First-principles data

InGaZnO$_4$ (amorphous, low density, 4.75 g/cm³), O atom (neighbours Zn at 1.84 Å (which has 4 O), In at 2.04 Å (5 O), In at 2.05 Å (5 O)), defect-free, quenched sample 1, 1 eV broadening, energy scale calibrated to ZnO's measured peak by r2SCAN with a full core hole (remark: such values missed their lab check; a learned potential made the glass) => position of the 5th of 5 absorption peaks at the O K edge 545.6 eV